First-principles data

According to r2SCAN, BaAu2HfS4 [I222] has a formation energy of -1.30 eV/atom.
At the PBEsol level, NpRu2 [Fd-3m] shows a formation energy of 0.15 eV/atom.
At the PET-MAD-S 1.6 (machine-learned potential) level, In3GaN2As2 [Pmm2, #25] shows a formation energy of -0.07 eV/atom.
At the r2SCAN level, K2CdZnF6 [Fm-3m, #225] shows a formation energy of -2.77 eV/atom.
At the r2SCAN level, Cd2Sn3S3Se2 [R-3m, #166] shows a formation energy of -0.50 eV/atom.
According to HSE06, Y4Sb3Se [Pmm2, #25] (remark: doubtful: it includes the strain energy of another functional's geometry) has a formation energy of -1.48 eV/atom.
According to LDA, Zr2TiSn2Se10 [P3m1] (remark: doubtful: it includes the strain energy of another functional's geometry) has a formation energy of -0.91 eV/atom.
At the AM05 level, YAu [Cmcm, #63] (remark: doubtful: it includes the strain energy of another functional's geometry) shows a formation energy of -0.86 eV/atom.